DFT results

Formula	Symmetry	System	Functional	Result
ordered Hg0.25Cd0.25Zn0.5S	R3m	temperature: 300	Boltzmann equation in PET-MAD, on a structure that the potential relaxed and DFT didn't	direction-averaged lattice thermal conductivity at 300 K from the phonon BTE with a machine-learning interatomic potential 1.45 W/(m·K); average lattice thermal conductivity without isotope scattering at 300 K from the Boltzmann transport equation with a machine-learned interatomic potential 1.48 W/(m·K); avg. phonon linewidth/frequency (300 K, BTE, ML potential) 5.60 %; off-diagonal share of the lattice thermal conductivity at 300 K in an MLIP-based BTE calculation 8.83 %; 4ph share of the total scattering rate of heat-carrying phonons at 300 K (phonon BTE with an ML potential) 19.6 %; MLIP-BTE mean free path Λ_50 at 50% thermal conductivity accumulation at 300 K 8.6 nm
chromous sulfide	P42/mmc	temperature: 300	Boltzmann equation in PET-OMat, on a structure that the potential relaxed and DFT didn't	direction-averaged lattice thermal conductivity at 300 K from the phonon BTE with a machine-learning interatomic potential 17.98 W/(m·K); maximum directional lattice thermal conductivity κ_lat at T = 300 K (BTE with MLIP force constants) 21.48 W/(m·K); lattice contribution to the thermal conductivity at 300 K, minimized over direction (Boltzmann equation, ML interatomic potential) 10.97 W/(m·K); lattice thermal conductivity anisotropy ratio κ_max/κ_min at 300 K (BTE, machine-learned potential) 1.96; average lattice thermal conductivity without isotope scattering at 300 K from the Boltzmann transport equation with a machine-learned interatomic potential 18.19 W/(m·K); avg. phonon linewidth/frequency (300 K, BTE, ML potential) 0.86 %